| Crystal | Symmetry | Theory | Result |
|---|---|---|---|
| Co2Ni4Zn3 | P2/m | r²SCAN | heat of formation -0.11 eV per atom |
| GaIn3As3P subjected to a strain of +2% | - | GGA-PBEsol | energy relative to the constituent binaries 33.9 meV/atom |
| O-bridged Si dimer terminated by Br (left) and NH2 (right) | - | VASP (PBE, half hole) | Si 2p core-level shift of the right atom 1.34 eV |
| (111) orthorhombic HfPd surface | Pmma | r2SCAN+rVV10 | vacuum work function 3.96 eV |